DFT results

crystal & system & method & remark & ¹⁷O quadrupole coupling C_Q (eQV_zz/h) [MHz] \\
\hline
amorphous InGaZnO4 of low density (5.53 g/cm³) & O atom (bonded to 1 Ga and 3 Zn at 1.84 to 2.21 Å), defect-free, quenched sample 5 & r2SCAN with semicore states & such values missed their lab check; a learned potential made the glass & -4.48 \\